DFT results

Crystal & Space group & System & Functional & Result \\
\hline
orthorhombic WNb3 & Immm, orthorhombic & on the lattice of V3W & r2SCAN & average DOS within approximately ±0.2 eV of the Fermi level 0.695 states/eV per atom; average Fermi velocity 7.202 10⁵ m/s \\
tetragonal CuUP2 & I4/mmm, tetragonal & +4.5% biaxial strain in the (001) plane & v2-sregTM & average DOS within approximately ±0.2 eV of the Fermi level 1.144 states/eV per atom; spin polarization P close to the Fermi level 70.04 %; maximum atom-resolved spin moment 1.602 μB \\